Simulation summary

Crystal, Space group, System, Functional, Remark, Result
hexagonal HgKSb, P6_3/mmc, holes, HSE06+SOC, -, (PF/τ)_max (300 K) 13 ×10¹⁰ W/(m K² s); (PF/τ)_max (600 K) 25 ×10¹⁰ W/(m K² s); (PF/τ)_max (900 K) 37 ×10¹⁰ W/(m K² s)
rhombohedral BBe2CsF2O3, R32, -, DFT-r2SCAN, without LO-TO splitting, highest Γ-point phonon frequency 1297 cm-1
monoclinic HfSe3, P2_1/m, electrons, PBEsol on HSE06 bands+SOC, -, total DOS mass m_d* at T = 300 K 1.4 m0; effective DOS at 300 K 4.3 ×10¹⁹ per cm³; modeled Seebeck coefficient at a carrier concentration of 1 × 10¹⁸ cm⁻³ and 300 K -520 uV/K; modeled maximum power factor at 300 K 11 μW/(cm K²); high-frequency relative permittivity 9.40; static relative permittivity 13.2
monoclinic BaCuF7Mg, P2_1/c, evaluated at temperature T = 300 K, DFT-r2SCAN, -, lattice thermal conductivity κ_L 2.3 W/m·K; phonon thermal conductivity of the isotopically pure crystal 2.3 W/m·K; κ_L at 100 nm grain size 1.8 W/m·K; phononic thermal diffusivity 0.84 mm²/s; volumetric specific heat at constant volume 2.75 MJ/(m³ K); heat-capacity-weighted phonon–phonon linewidth in per cent of frequency 2.3